PBE gives O25P6Si5 [R-3] a V/N of 12.4 Å^3/atom.